Computed values

Formula & System & Functional & Remark & Result \\
\hline
Si-terminated fluorite CoSi2(111) with one adsorbed Co atom per cell & cut with its top layer 0.77 Å above the next (Co) layer, 147 Å² surface cell & LAK + Boltzmann transport & the same calculation in r2SCAN missed its lab check on pure metals; a lower electronic state was found but not used & degree of diffuse electron scattering, 1 - p (0 when purely specular) 0.624; one surface's contribution to (ρ − ρ$_{0}$)d in a thick film 11.89 μΩ cm nm; σ$_{d}$ (diffuse scattering, per defect) 47.9 Å²; rise in ρd above the clean-surface value, normalised to one defect per nm² 9.13 μΩ cm nm \\
hcp ruthenium (10$\bar{1}$0) surface with 7.6 oxygen atoms per square nanometer, deposited at random sites and annealed & mean of 2 samples, cut with its top layer 0.78 Å above the next, 92 Å² surface cell & LAK + Boltzmann transport & the same calculation in r2SCAN missed its lab check; the samples are probably one ordered structure & degree of diffuse electron scattering, 1 - p (0 when purely specular) 0.797; ⟨Δρ·d⟩ per surface, average over current directions, thick film 5.39 μΩ cm nm; surface-scattering contribution to the resistivity–thickness product per surface, thick-film limit, current along [1$\bar{2}$10] 7.05 μΩ cm nm; surface-scattering contribution to the resistivity–thickness product per surface, thick-film limit, current along [0001] 3.72 μΩ cm nm \\
0.25 ML Cu/fcc Cu(111) with random lattice-site occupation & averaged over 2 configurations, surface cell area 89 Å² & PBEsol + Boltzmann transport & the same calculation in r2SCAN missed its lab check & degree of diffuse electron scattering, 1 - p (0 when purely specular) 0.534; one surface's contribution to (ρ − ρ$_{0}$)d in a thick film 6.17 μΩ cm nm \\
Cl/Rh(111) (fcc Rh) at 4.0 Cl atoms/nm² after random deposition and annealing & averaged over 2 configurations, surface cell area 100 Å² & PBEsol + Boltzmann transport & the same calculation in r2SCAN missed its lab check & degree of diffuse electron scattering, 1 - p (0 when purely specular) 0.897; one surface's contribution to (ρ − ρ$_{0}$)d in a thick film 4.68 μΩ cm nm \\